Computed values

Q: What does r2SCAN+rVV10 give for amorphous Al₂₄.₈Mg₆.₉B₅.₇Si₃.₃O₅₉.₃ (remark: a learned potential made the glass)?
A: The harmonic heat capacity (100 K) is 0.251 J/(g K), the harmonic heat capacity (150 K) is 0.427 J/(g K), the harmonic heat capacity (200 K) is 0.581 J/(g K), the harmonic heat capacity (250 K) is 0.707 J/(g K), the harmonic heat capacity (300 K) is 0.809 J/(g K) and the harmonic heat capacity (400 K) is 0.954 J/(g K).

Q: What does r2SCAN give for amorphous cobalt-iron-boron (59 at.% Co, 15 at.% Fe and 26 at.% B) (remark: a learned potential made the glass)?
A: The harmonic heat capacity (500 K) is 0.507 J/(g K) and the harmonic heat capacity (600 K) is 0.518 J/(g K).